{"compound": "Al2GaN3", "space_group": "P3m1", "system": "P3m1 ordering, 33% unlike pairs", "method": "DFT-LDA", "remark": "doubtful: it includes the strain energy of another functional's geometry", "energy relative to the P63mc order [meV/atom]": -0.062}
{"compound": "ordered Mg0.5Cd0.5Se", "space_group": "P3m1", "system": "P3m1 ordering, 25% unlike pairs", "method": "GGA-PBEsol", "remark": "doubtful: it includes the strain energy of another functional's geometry", "energy relative to the P63mc order [meV/atom]": 2.425}
{"compound": "TiSiC2", "space_group": "P3m1", "system": "P3m1 ordering, 12% unlike pairs", "method": "MACE-MPA-0 (machine-learned potential)", "energy relative to the P63mc order [meV/atom]": -61.26}
{"compound": "ZrSiC2", "space_group": "P3m1", "system": "P3m1 ordering, 12% unlike pairs", "method": "GGA-PBE", "energy relative to the P63mc order [meV/atom]": -94.08}
{"compound": "WSeTe", "space_group": "P-3m1", "system": "P-3m1 ordering, 10% unlike pairs", "method": "optB86b-vdW", "remark": "doubtful: it includes the strain energy of another functional's geometry", "energy relative to the P63mc order [meV/atom]": 5.002}
{"compound": "Ga2AlN3", "space_group": "P3m1", "system": "P3m1 order with 17% unlike pairs", "method": "HSEsol", "remark": "doubtful: it includes the strain energy of another functional's geometry", "energy relative to the P63mc order [meV/atom]": -0.845}
{"compound": "NbSiC2", "space_group": "P3m1", "system": "P3m1 ordering, 38% unlike pairs", "method": "SCAN", "remark": "doubtful: it includes the strain energy of another functional's geometry", "energy relative to the P63mc order [meV/atom]": -53.06}
{"compound": "Zn2MgO3", "space_group": "P3m1", "system": "P3m1 ordering, 33% unlike pairs", "method": "GGA-PBE", "energy relative to the P63mc order [meV/atom]": -0.259}